| compound | system | functional | remark | trap energy ET − EV for the +2/0 transition, with EV of 4H-SiC [eV] |
|---|---|---|---|---|
| an O vacancy with added 2 H near the interface of nitrided SiO2 on the polar faces of 4H-SiC | 0.9 Å into the amorphous SiO2 from interface 1, the Si face, (0001), of 4H-SiC against nitrided SiO2 | HISS | one site in one model; the same calculation in HSE06 missed its lab check | 0.95 |